Computed values

According to optB88-vdW//rev-vdW-DF2, SiH4/Si-terminated NbSi2(10-12) with an Cl precoverage of 9.1 nm⁻² (cell cross-section 1.53 nm^2) (remark: the same calculation in rev-vdW-DF2 missed its lab check on clean surfaces; the surface itself rearranges; an adsorbed state may be short-lived; the layer has a lower arrangement that the search missed; the search may have missed a lower arrangement of the layer; may include a further rebuilding of the surface; it binds differently on the clean surface) has a change in adsorption energy from the clean surface (positive if weaker) of 0.34 eV.

According to r2SCAN molecular dynamics, one impact of a neutral 25 eV He atom on fluorinated monoclinic HfO2(-111), with 18.3 F per nm² (incident along the normal, aimed at a point 0.1 Å from the highest Hf atom, on a line that passes 0.54 Å from F 1.8 Å above the top and 0.10 Å from Hf at the top, slab at 0 K) (remark: not checked against measurements; one trajectory, not a mean) has a kinetic energy of the reflected He of 17.70 eV, a share of its energy that the reflected He keeps of 70.8 %, an exit angle of the reflected He (from the normal) of 62 degrees and a scattering angle of the reflected He (from its incident direction) of 118 degrees.

At the LAK on r2SCAN geometries level, sulfur-doped BP (F-43m) with a dopant concentration of 6.7×10²⁰ atoms/cm³ (1.56% of the phosphorus replaced) (non-SOC calculation, ordered array of neutral impurities, host at its undoped r2SCAN lattice constants) (remark: not checked against measurements) shows a dopant scattering potential for electrons (rms matrix element times cell volume, between states 0.69 Å⁻¹ apart and 0.04 eV from the band edge) of 11 eV Å³.

According to HSE, In on Ga's site next to interstitial N in wurtzite GaN (P63mc) (net spin 2 μB at charge +1 and 1 μB at charge 0, in a metastable form at charge 0) (remark: the pair isn't bound at some charges; such values missed their lab check) has a relaxation energy (charge +1, from the geometry of charge 0) of 1.11 eV, a Huang Rhys factor (charge +1, from the geometry of charge 0) of 36, an effective phonon energy (charge +1, along the +1/0 configuration coordinate) of 28 meV, a relaxation energy (charge 0, from the geometry of charge +1) of 0.87 eV, a Huang Rhys factor (charge 0, from the geometry of charge +1) of 22 and an effective phonon energy (charge 0, along the +1/0 configuration coordinate) of 35 meV.

At the PBEsol on r2SCAN+rVV10 geometries level, a free-standing Hf0.5Zr0.5O2 slab (parent phase: tetragonal P42/nmc, orientation: (101), cation layers: 6) (indexed on a 3.6 × 3.6 × 5.2 Å cell, Hf and Zr in alternate planes, bare, doped with 1 N for O and 1 F for O per 45 Å² cell, dopants in the outermost cation layer) (remark: not checked against measurements; the doped film is only metastable) shows a solution energy (taking up HF and NH3 and giving off H2O) of 0.903 eV per N and a change on doping in the vacuum-level step (face near the dopants minus far face) of -0.21 eV.

At the r²SCAN level, Si (Fd-3m) with Zn on 3.12% of the Si sites (1.5×10²¹ cm⁻³) (periodic array of neutral dopants, at the undoped r2SCAN lattice, no spin-orbit coupling) (remark: not checked against measurements) shows a dopant scattering potential for holes (rms matrix element times cell volume, between states 0.82 Å⁻¹ apart and 0.32 eV from the band edge) of 180 eV Å³.

At the ωB97X-D3(BJ) level, gaseous Cr(CO)4(PH3) (name: tetracarbonyl(phosphine)chromium) shows a shortest Cr-C distance (center to ligand) of 1.834 Å, a longest Cr-C distance (center to ligand) of 1.901 Å, a Cr-P distance of 2.315 Å, a smallest C-Cr-C angle of 89 degrees, a largest C-Cr-C angle of 178 degrees and a smallest C-Cr-P angle of 90 degrees.

According to r2SCAN+rVV10//rev-vdW-DF2, the reaction Ru(CH2CHCH2)2(cod)* → Ru(cyclo[CCH2CH2CHCHCH2CH2CH])(CH2CHCH2)2* + H* on Ru(0001) precovered with 1.9 CH2CHCH2 per nm² (1.59 nm² cell, cod: 1,5-cyclooctadiene) (remark: the same calculation in rev-vdW-DF2 missed its lab check on clean surfaces' barriers; the barrier may be too high, as the path starts above the reactants' lowest state; any barrier to entering the layer is left out) has an energy of the transition state relative to the gas-phase reactant of -0.36 eV.

According to RPBE + harmonic transition-state theory on rescaled rev-vdW-DF2 geometries and vibrations, outward diffusion of N at the Sc-terminated ScSi(010) surface (axes c < a < b, 1.7 N atoms/nm², from its most stable site up to 2.15 Å deep to that on the surface) (remark: not checked against measurements) has a log10 of the rate constant in s⁻¹ (200 °C) of 0.5, a log10 of the rate constant in s⁻¹ (300 °C) of 2.7 and a log10 of the rate constant in s⁻¹ (400 °C) of 4.2.

At the GGA-PBEsol level, a 2-atom Pd cluster on Rh(111) (lowest form found, unreacted with the surface) (remark: the same calculation in r2SCAN+rVV10 missed its lab check) shows a binding energy per atom against isolated adatoms (positive if bound) of 0.15 eV, an energy to detach one atom as an isolated adatom of 0.30 eV, an energy per atom relative to the bulk metal of 0.57 eV and a binding energy per atom against free atoms (positive if bound) of 3.87 eV.

According to r2SCAN on HSE06 geometries, Tc_Al in alpha-Al2O3 (charge -1, spin 1/2, about C3 symmetry, nucleus: O with 4 Al at 1.83 to 2.01 Å, 4.4 Å from the atom with the most spin, mean of 3 alike) (remark: in a test radical the isotropic part was over 25% off the all-electron value) has an isotropic ¹⁷O hyperfine coupling a of -1.83 MHz and an axial ¹⁷O hyperfine coupling b (A∥ = a + 2b) of -0.32 MHz.

According to rev-vdW-DF2, H2* on Al/Co-terminated CoAl(110) precovered with 14.3 Al*/nm² (cell cross-section 0.91 nm^2) (remark: this method missed its lab check on clean surfaces; an adsorbed state may be short-lived) has an adsorption energy (negative if bound) of -0.06 eV.